Computed values

DFT-HSE06 gives C substituting for O paired with W substituting for Hf (C_{O}–W_{Hf}) in monoclinic HfO2 (remark: the host may rearrange around C_O–W_Hf(+8); C_O–W_Hf(+8) may not be converged; C_O–W_Hf can rearrange into a lower defect; shallow levels aren't counted) a highest stable charge state of 8 e. DFT-HSE06 gives S substituting for C paired with a C vacancy (S_{C}–V_{C}) in 4H-SiC (space group P63mc) (remark: S_C–v_C(+4) may not be converged; shallow levels aren't counted) a highest stable charge state of 4 e. DFT-HSE06 gives Ca substituting for Ga paired with Ca substituting for Ga (Ca_{Ga}–Ca_{Ga}) in GaN (remark: the host may rearrange around Ca_Ga–Ca_Ga(+1); shallow levels aren't counted) a highest stable charge state of 1 e. DFT-HSE06 predicts that F substituting for O paired with La substituting for Zr (F_{O}–La_{Zr}) in monoclinic ZrO2 (space group P21/c) (remark: the host may rearrange around F_O–La_Zr(+2); shallow levels aren't counted) has a highest stable charge state of 2 e.